CaPdSn in Pnma | r2SCAN meta-GGA | modulus of elasticity in shear 27 GPa | E-modulus 71 GPa
MgNi$_8$Co$_3$(PO$_4$)$_8$ in P1 | r2SCAN+U | modulus of elasticity in shear 58 GPa | E-modulus 147 GPa